Computed values

* WFe3 in P4/mmm: r2SCAN with spin–orbit coupling MCA constant -4.27 MJ/m³, magnetocrystalline anisotropy energy -0.45 meV per magnetic atom, spin part of the magnetisation 1.55 T